First-principles data

According to PBEsol, the band of the Ga-O stretch of OH bonded to Ga (the lower in wavenumber of 2 such; one mode per cell) at the reacting site before the step O-H* + SiMe3(NMe2) → O-SiMe3* + HNMe2 on amorphous InGaZnO4 slab bearing 6.9 OH per square nanometer of surface (1.2 nm² supercell) (remark: not checked against measurements; one small patch, and a learned potential made the glass) has an IR intensity per cell with the field normal to the surface of 29 km/mol.

At the r2SCAN+rVV10 level, the band of the O-H stretch of OH bonded to Hf (the highest in wavenumber of 3 such; one mode per cell) at the reacting site after the step O-HfCl(OH)2* + H2O → O-Hf(OH)3* + HCl (earlier: HfCl4 binds at O-H and loses Cl as HCl, then H2O replaces the grafted group's Cl with OH, releasing HCl (twice)) on α-cristobalite SiO2(101) surface with 4.9 single silanol groups per nm² (1.6 nm² supercell) (remark: not checked against measurements; the product may have lower forms) shows an IR intensity per cell with the field normal to the surface of 100 km/mol.

According to r2SCAN+rVV10, the band of the bend of SiH bonded to three Si (8 modes per cell) at the reacting site after the step GeCl4(g) → GeCl3* + Cl* (at two bonded surface atoms (bare Si and bare Si)) on otherwise H-covered Si(110) (1.3 nm² cell) (remark: not checked against measurements; the product may have lower forms) has an IR intensity per cell with the field normal to the surface of 3.7 km/mol.

According to PBEsol, the band of the antisymmetric N-H stretch of weakly hydrogen-bonded NH2 bonded to Hf and Si (one mode per cell) at the reacting site after the step N-H* + HfBr4 → N-HfBr3* + HBr on β-Si3N4(0001) covered with NH2 (6.0 nm⁻²) and NH (6.0 nm⁻²) (1.5 nm² supercell) (remark: not checked against measurements; the product may have lower forms) has an IR intensity per cell with the field normal to the surface of 29 km/mol.